formula  space group  system  theory  remark  result
dried a-SiO2 with strained, exposed Si atoms and 1.4 free OH groups per nm²  -  O atom (in C2H3O2; bonded to C, and to Si of the surface) of reacted acetic acid (split into C2H3O2 (on Si) and H (on O)), surface coverage 0.69 nm⁻²  r2SCAN+rVV10  one small patch, and a learned potential made the glass; the surface is metastable, as it has a lower form; other products may be lower  bond length O-C 1.36 Å; bond length O-Si (to the surface) 1.66 Å; height above the adsorbate-free surface's top heavy atom 0.5 Å
low-density a-InGaZnO4 (ρ = 5.24 g/cm³)  -  In atom (bonded to 5 O at 2.04 to 2.28 Å), sample 2, generated by quenching, no defect introduced  HSE06 on r2SCAN geometries  such values missed their lab check, which had only other elements; a learned potential made the glass  quadrupole coupling C_Q of ¹¹⁵In 160 MHz
gas-phase electron-impact dissociative ionization NbCl + e⁻ → Cl⁺ + Nb + 2e⁻  -  -  CCSD(T)//ωB97X-D3(BJ)  not checked against measurements  thermochemical threshold energy at 0 K 17.42 eV
H2S on bare germanium(111), (2×2) with adatoms and rest atoms  -  intact molecule, surface coverage 0.60 nm^-2  HSE06-D3//r2SCAN+rVV10  the same calculation in r2SCAN+rVV10 missed its lab check; at best metastable, as a reacted form is lower in r2SCAN+rVV10  adsorption energy (negative if bound) -0.39 eV
the 180° domain wall on (11-20) in wurtzite SiC  -  the armchair inversion boundary  r2SCAN+rVV10  this method missed its lab check  expansion across the wall 3 pm
amorphous In-Zn oxide (In:Zn = 1:3)  -  O atom (bonded to 1 In and 3 Zn; 2.46 Å from the defect) at an O vacancy holding two H (charge +2; as one H on metal and a hydroxyl; the missing O was bonded to 3 In and 1 Zn; nearest metals Zn at 2.1 Å, In at 2.1 Å, In at 2.2 Å, In at 2.7 Å and Zn at 2.8 Å)  LAK on r2SCAN geometries  such values missed their lab check; a learned potential made the glass  quadrupole coupling C_Q of ¹⁷O 1.38 MHz
OH-terminated amorphous HfO2 (6.7 OH nm⁻²)  -  reaction OH* + BuSH → SBu* + H2O (BuSH = butanethiol), 1.19 nm² supercell, gas pressure 10 Pa  transition-state theory on optB88-vdW//r2SCAN+rVV10  r2SCAN+rVV10 missed its lab check on sticking probabilities; a lower path may exist; one patch of a glass that a learned potential made; the product can fall back, so it assumes a further step that takes 1 s; with estimated vibrations  log10 of the net rate per site in s⁻¹, ignoring competing reactions (150 °C) -7.2; log10 of the net rate per site in s⁻¹, ignoring competing reactions (250 °C) -5.5; log10 of the net rate per site in s⁻¹, ignoring competing reactions (350 °C) -4.2; log10 of the net rate per site in s⁻¹, ignoring competing reactions (450 °C) -3.3
SiH3 on Cu(111)  -  A = 0.9 nm²  r2SCAN+rVV10//rev-vdW-DF2  at best metastable in rev-vdW-DF2  mean formation energy per adsorbate (8.9 per nm², against SiH4(g) and H2(g)) -0.17 eV
OH-terminated amorphous Al2O3 (7.2 OH nm⁻²)  -  reaction Hf(NEtMe)4 → Hf(NEtMe)3* + NEtMe* (Hf(NEtMe)4 = tetrakis(ethylmethylamido)hafnium), supercell area of 2.22 nm²  ωB97M-V//r2SCAN+rVV10  r2SCAN+rVV10 missed its lab check on barriers; one patch of a glass that a learned potential made; the slab has a lower form  transition-state energy (relative to the separated reactants) -0.76 eV
ruthenium (Ru)  P63/mmc, No. 194  Cl atom adsorption on the (0001) surface, fcc-hollow adsorption of Cl at the close-packed B ledge (triangular riser), binding to 2 Ru in the edge row and 1 in the terrace, line density 1/(8.1 Å), unreconstructed (01-19) vicinal face, terraces of mean width 10.5 Å bounded alternately by A and B ledges  PBEsol  -  height above the unrelaxed step edge 1.78 Å; offset from the unrelaxed step edge towards the lower terrace -0.72 Å; shortest Cl-Ru distance 2.43 Å
Cp adsorbed on Mo(110) precovered with 11.4 O per nm²  -  A = 1.75 nm²  RPBE//rev-vdW-DF2  the same calculation in rev-vdW-DF2 missed its lab check on clean surfaces; the layer has a lower arrangement that the search missed  formation energy (against CH4(g) and H2(g)) 6.48 eV
the reaction Rh(C2H4)2(acac)(g) + 3/2 N2H4(g) → Rh(s) + 2 C2H4(g) + 3 HCN(g) + 2 CO(g) + 5 H2(g)  -  acac: acetylacetonate  ωB97M(2) with measured sublimation enthalpies  the same calculation in ωB97M-V missed its lab check  reaction enthalpy at 298 K 4.39 eV
aqueous-phase reaction of H3PO4 with the cyclic silicon nitride cluster Si(NH2)2NH(SiH2NH)2 that breaks the Si–N bond of Si(NH2)2-NH  -  explicit solvation by 3 further H2O, 1 mol dm⁻³ etchant, by an associative mechanism  r2SCAN-D4/SMD//B3LYP-D4  this method missed its lab check  Gibbs energy of the reactant complex relative to the separated reactants (25 °C) -16.8 kJ/mol; Gibbs energy of the first transition state relative to the separated reactants (Si-O forms, 25 °C) 3.0 kJ/mol; Gibbs energy of the first intermediate relative to the separated reactants (adduct, 25 °C) -24.6 kJ/mol; Gibbs energy of the second intermediate relative to the separated reactants (adduct, 25 °C) -49.0 kJ/mol; Gibbs energy of the third transition state relative to the separated reactants (Si-N breaks, 25 °C) -36.5 kJ/mol; Gibbs energy of the product complex relative to the separated reactants (25 °C) -106.1 kJ/mol
elementary step SiClCH3* + * → CH3* + SiCl* on Si-terminated NbSi2(10-12)  -  -  harmonic transition-state theory on rev-vdW-DF2  this method missed its lab check on barriers; the surface itself rearranges  log10 of the forward rate constant in s⁻¹ (200 °C) 3.5; log10 of the forward rate constant in s⁻¹ (300 °C) 5.0; log10 of the forward rate constant in s⁻¹ (400 °C) 6.1; log10 of the backward rate constant in s⁻¹ (300 °C, per site at unit coverages) 0.7
an extra Sn atom in amorphous AlN  -  charge +2, mean over cells' lowest sites  r2SCAN  a learned potential made the glass  Bader charge of Sn 0.99 e; net spin moment 0 μB
zincblende gallium arsenide  -  pair made of a Ga-site vacancy and a N-on-As substitution, charge -1, spin 1, about Cs symmetry, nucleus: N with 3 Ga at 1.92 Å, part of the defect, 4.34 Å from the atom with the most spin  DD-PBE0 on HSE06 geometries  -  isotropic ¹⁴N hyperfine coupling a 0.31 MHz; axial ¹⁴N hyperfine coupling b (A∥ = a + 2b) 0.59 MHz; quadrupole coupling eQVzz/h of ¹⁴N -3.28 MHz; net spin on the atom (in its Voronoi cell) 0.028 electrons
intermediate in the gas-phase ligand metathesis WCl6 + AlI3 → WCl5I + AlClI2  -  singlet, not on the pathway, new bonds present alongside those to be cleaved  ωB97X-D3(BJ)  -  entropy at 298 K and 1 bar relative to the separated reactants -164.9 J/(mol K); total Hirshfeld charge on the first reactant's atoms 0.02 e
elementary step *Al(CH3CH(CH2)CH3)2Cl → *Al(CH3CH(CH2)CH3)2 + *Cl over the Al-terminated Al3Ti (110) facet  -  -  harmonic transition-state theory on RPBE//rev-vdW-DF2  -  log10 of the forward rate constant in s⁻¹ (200 °C) 8.9; log10 of the forward rate constant in s⁻¹ (300 °C) 9.5; log10 of the forward rate constant in s⁻¹ (400 °C) 10.0; log10 of the backward rate constant in s⁻¹ (300 °C, per site at unit coverages) 7.0; log10 of the reaction probability per collision from the gas (300 °C) -9.8
La_Hf–V_O pair at the 180° (010) DW in polar o-phase HfO2 (Pca2_1)  -  Pbca-type wall reversing the tetragonal pattern but keeping polar-layer registry, q = +1 complex involving a 3-coordinate O site, at (0, 0, 0) and (0.25, -0.25, -0.25) in the paraelectric parent cell, one per 53 Å² of wall, switching path with O going through the cation plane  HSE06 on r2SCAN+rVV10 geometries  not checked against measurements  barrier for the same area of wall without the defect 0.930 eV
an isolated pair of neutral Ir and Tl atoms  -  lowest electronic state found, head-on collision, by centre-of-mass energy  scalar-relativistic PBE0  not checked against measurements; lacks spin-orbit coupling, which matters here  distance of closest approach (at 1 eV) 2.046 Å; distance of closest approach (at 3 eV) 1.956 Å; distance of closest approach (at 10 eV) 1.788 Å; distance of closest approach (at 30 eV) 1.563 Å; distance of closest approach (at 100 eV) 1.292 Å
the reaction IrCl2* → IrCl* + Cl* on Ir(111)  -  -  harmonic transition-state theory on rev-vdW-DF2  this method missed its lab check on barriers  log10 of the backward rate constant in s⁻¹ (300 °C, per site at unit coverages) 8.9
scission by aqueous OH⁻ of the Zr–N bond in a Zr(OH)3-NH2 cluster modeling the oxidized surface of zirconium nitride  -  3 more waters included explicitly, 1 mol dm⁻³ etchant, proceeds by hydrolysis  r2SCAN-D4/SMD//B3LYP-D4  this method missed its lab check; the change with temperature is unreliable; the metal has fewer neighbors than in many solids, so may react far more easily than its film; the metal may hold too few waters; ωB97M-V's barriers on metals are below measured ones  log10 of the Eyring rate per bond in s⁻¹ (80 °C, 1 mol/L of etchant) 7.4
Ru_Ta in TaSi2(10-12) (Si-terminated, site depth 0.8 Å)  -  -  rev-vdW-DF2  this method missed its lab check on pure metals  substitution energy (Ru taken from solid Ru, Ta returned to solid Ta) -0.23 eV; segregation energy (from the like site 4.2 Å deep, negative if this site is favored) -0.95 eV
gaseous RhCp(NH3)  -  name: ammine(cyclopentadienyl)rhodium  r2SCAN-D4//ωB97X-D3(BJ)  not checked against measurements; the ion is at best metastable; a dipole-bound anion wouldn't show in this basis  adiabatic electron affinity (the anion is rearranged) 0.14 eV
gas-phase dissociation Hf(OMe)4⁻ → Hf(OMe)3 + OCH3⁻  -  -  ωB97M-V//ωB97X-D3(BJ)  not checked against measurements; the ion is at best metastable  dissociation energy at 0 K 2.85 eV
bcc W(110)/W(110) interface with 12.3 × 10¹⁴ N atoms/cm² between the two sides  -  bottom-to-top order, close-packed directions parallel  r2SCAN  an idealized interface  net Bader charge per area of the N -18.7 e/nm²
rocksalt titanium nitride  -  pair made of a Ti-site vacancy and a Ta-on-Ti substitution, in the energetically most favorable arrangement on its migration route  r2SCAN  not checked against measurements  relaxation volume -0.6 Å³
gas-phase silylation Cu(Me-amd) + SiH4 → Cu(SiH3) + HMe-amd  -  HMe-amd: N,N'-dimethylacetamidine, Me-amd: N,N'-dimethylacetamidinate  PBE0-D3(BJ)//ωB97X-D3(BJ)  not checked against measurements  reaction enthalpy at 298 K -24.2 kJ/mol
rhodium silicide (RhSi)  Pnma, No. 62  Si-site vacancy  RPBE + dilute-defect thermodynamics with r2SCAN vibrations  the same calculation in r2SCAN missed its lab check on diffusion in compounds  log10 of the equilibrium concentration per lattice site at 400 °C (stoichiometric crystal) -14.1; log10 of the equilibrium concentration per lattice site at 400 °C (0.2 at.% excess Rh) -5.1; log10 of the equilibrium concentration per lattice site at 400 °C (0.2 at.% excess Si) -21.8
gaseous InBr3(NCMe)  -  name: (acetonitrile)tribromoindium  ωB97M-V//ωB97X-D3(BJ)  -  In 5s share of the extra electron's orbital in the fragmented anion 37 %; Br 4p share of the extra electron's orbital in the fragmented anion 36 %; In 5p share of the extra electron's orbital in the fragmented anion 21 %; share of the extra electron's orbital in the fragmented anion that lies outside the free atoms' occupied shells 6 %; root-mean-square radius of the extra electron's orbital in the fragmented anion 2.3 Å
gaseous RhI3  -  name: rhodium triiodide  binary-encounter-Bethe (BEB) theory on Hartree-Fock orbitals with an ωB97M-V threshold  not checked against measurements; Hartree-Fock's electronic state may differ from DFT's; a ground state's spin is unsure  total electron-impact ionization cross section at 70 eV 19.7 Å²; total electron-impact ionization cross section at 100 eV 18.3 Å²; total electron-impact ionization cross section at 200 eV 13.8 Å²; total electron-impact ionization cross section at 500 eV 7.80 Å²; total electron-impact ionization cross section at 1000 eV 4.66 Å²
a-SiO2 (1 OH per 6 Si, Si36O75H6 supercell)  -  one N2 molecule, at the top of the barrier in one periodic cell's bottleneck, closest contact 2.12 Å between N of the gas and H of the glass, opening centred 0.96 Å from the nearest atom of the undisturbed structure  r2SCAN+rVV10  the glass is a bond-switching model; the barrier is only a lower bound for its path  Bader charge of the molecule -0.02 e; bond length in the molecule 1.111 Å; largest displacement of an atom of the glass 2.26 Å; strain energy of the glass 0.83 eV